compound	symmetry	functional	result
Sc5Ru3	P4/mmm, No. 123	r2SCAN	N_3d(EF) of Sc in states/(eV·Sc atom) 0.44; N_4d(EF) of Ru in states/(eV·Ru atom) 0.17
BaPd2In5	Immm, No. 71	r2SCAN	N_5d(EF) of Ba in states/(eV·Ba atom) 0.31; N_4d(EF) of Pd in states/(eV·Pd atom) 0.15; N_5s(EF) of In in states/(eV·In atom) 0.045; N_5p(EF) of In in states/(eV·In atom) 0.27
V2Al5	P4/mbm	r2SCAN	N_3d(EF) of V in states/(eV·V atom) 0.52; N_3p(EF) of Al in states/(eV·Al atom) 0.17
VRu3P2	Pmc21, No. 26	r2SCAN	N_3d(EF) of V in states/(eV·V atom) 0.34; N_4d(EF) of Ru in states/(eV·Ru atom) 0.36; N_3p(EF) of P in states/(eV·P atom) 0.036
Nb6RuPt	Pm-3, No. 200	r2SCAN	N_4d(EF) of Nb in states/(eV·Nb atom) 0.59; N_4d(EF) of Ru in states/(eV·Ru atom) 0.25; N_5d(EF) of Pt in states/(eV·Pt atom) 0.40
MnPtZn2	I4/mmm, No. 139	r2SCAN	N_3d(EF) of Mn in states/(eV·Mn atom) 0.25; N_5d(EF) of Pt in states/(eV·Pt atom) 0.12; N_3d(EF) of Zn in states/(eV·Zn atom) 0.006
Mg2Rh3Ge2	R3m, No. 160	r2SCAN	N_4d(EF) of Rh in states/(eV·Rh atom) 0.68; N_4s(EF) of Ge in states/(eV·Ge atom) 0.063; N_4p(EF) of Ge in states/(eV·Ge atom) 0.55
Ca3RhIn	Fmmm, No. 69	r2SCAN	N_3d(EF) of Ca in states/(eV·Ca atom) 0.38; N_4d(EF) of Rh in states/(eV·Rh atom) 0.29; N_5s(EF) of In in states/(eV·In atom) 0.045; N_5p(EF) of In in states/(eV·In atom) 0.90
HfVTe4	P2/m, No. 10	r2SCAN+rVV10	N_5d(EF) of Hf in states/(eV·Hf atom) 0.13; N_3d(EF) of V in states/(eV·V atom) 0.77; N_5s(EF) of Te in states/(eV·Te atom) 0.004; N_5p(EF) of Te in states/(eV·Te atom) 0.28
LaMg2PtSi	I4mm, No. 107	r2SCAN	N_5d(EF) of La in states/(eV·La atom) 0.60; N_4f(EF) of La in states/(eV·La atom) 0.066; N_5d(EF) of Pt in states/(eV·Pt atom) 0.15; N_3p(EF) of Si in states/(eV·Si atom) 0.32
Sr2Rh2Ga	Immm, No. 71	r2SCAN	N_4d(EF) of Sr in states/(eV·Sr atom) 0.31; N_4d(EF) of Rh in states/(eV·Rh atom) 0.42; N_4s(EF) of Ga in states/(eV·Ga atom) 0.097; N_4p(EF) of Ga in states/(eV·Ga atom) 0.41
Sb3O2S3	I4/mmm, No. 139	r2SCAN+rVV10	N_5s(EF) of Sb in states/(eV·Sb atom) 0.007; N_5p(EF) of Sb in states/(eV·Sb atom) 0.008; N_2p(EF) of O in states/(eV·O atom) 0.008; N_3p(EF) of S in states/(eV·S atom) 0.015
Sc5HfNi6	Immm	r2SCAN	N_3d(EF) of Sc in states/(eV·Sc atom) 0.60; N_5d(EF) of Hf in states/(eV·Hf atom) 0.67; N_3d(EF) of Ni in states/(eV·Ni atom) 0.50
Sr4Rh9Ga5	R-3m, No. 166	r2SCAN	N_4d(EF) of Sr in states/(eV·Sr atom) 0.22; N_4d(EF) of Rh in states/(eV·Rh atom) 0.60; N_4s(EF) of Ga in states/(eV·Ga atom) 0.053; N_4p(EF) of Ga in states/(eV·Ga atom) 0.29
Sc2PtAg	Fm-3m, No. 225	r2SCAN	N_3d(EF) of Sc in states/(eV·Sc atom) 0.71; N_5d(EF) of Pt in states/(eV·Pt atom) 0.20; N_4d(EF) of Ag in states/(eV·Ag atom) 0.077
CaYSc2	P4mm, No. 99	r2SCAN	N_3d(EF) of Ca in states/(eV·Ca atom) 0.31; N_4d(EF) of Y in states/(eV·Y atom) 0.36; N_3d(EF) of Sc in states/(eV·Sc atom) 0.35